{"compound": "gold fluoride AuF2", "space_group": "Cmce", "method": "BEEF-vdW", "remark": "doubtful: it relaxed to a cell whose proportions differ from the given one's by over 8%", "density of states N(E) averaged over approximately E_F ± 0.2 eV [states/eV per atom]": 0.515}
{"compound": "Mo3PtGeSi3", "space_group": "P4mm", "system": "keeping the Ru3PtGeSi3 lattice", "method": "PBEsol", "density of states N(E) averaged over approximately E_F ± 0.2 eV [states/eV per atom]": 0.702}
{"compound": "CuAg intermetallic", "space_group": "P-6m2", "method": "vdW-DF3-opt1", "density of states N(E) averaged over approximately E_F ± 0.2 eV [states/eV per atom]": 0.306, "avg. Fermi velocity v_F [10⁵ m/s]": 11.18}
{"compound": "ordered Zr0.5Ti0.5C", "space_group": "Pmmn", "method": "AM05", "density of states N(E) averaged over approximately E_F ± 0.2 eV [states/eV per atom]": 0.152}
{"compound": "AgCu5 intermetallic", "space_group": "Cmmm", "method": "HSE06", "density of states N(E) averaged over approximately E_F ± 0.2 eV [states/eV per atom]": 0.228}
{"compound": "PtCoO2 delafossite", "system": "ε_biax = +3% in the (10-10) plane", "method": "OFR2", "remark": "doubtful: the average over energy may be far from the value at the Fermi level itself, and can even change the other way", "density of states N(E) averaged over approximately E_F ± 0.2 eV [states/eV per atom]": 0.263}
{"compound": "LaSc2In3 intermetallic", "space_group": "P4/mmm", "method": "vdW-DF3-opt1", "density of states N(E) averaged over approximately E_F ± 0.2 eV [states/eV per atom]": 0.641, "modulus of rigidity (Hill average) [GPa]": 26.29, "polycrystalline Young's modulus (Hill) [GPa]": 69.61, "elastic stiffness coefficient c11 [GPa]": 73.70, "elastic stiffness coefficient c12 [GPa]": 61.98, "elastic stiffness coefficient c13 [GPa]": 58.42}
{"compound": "RhZn2Ga intermetallic", "space_group": "P4/mmm", "system": "keeping the RhCu2Ga lattice", "method": "r²SCAN", "density of states N(E) averaged over approximately E_F ± 0.2 eV [states/eV per atom]": 0.336, "avg. Fermi velocity v_F [10⁵ m/s]": 8.649, "Drude ħω_p (rms average over x, y and z) [eV]": 7.568, "basal-plane Drude plasma energy ħω_p [eV]": 7.637, "intraband plasma energy for polarisation parallel to the c axis [eV]": 7.429, "orientationally averaged ρλ figure of merit [10⁻¹⁶ Ω m²]": 7.939}